Task: estimate the r²SCAN+rVV10 result for Tl3SbSe3 in P213.
Answer: average volume per atom 30.1 A^3/atom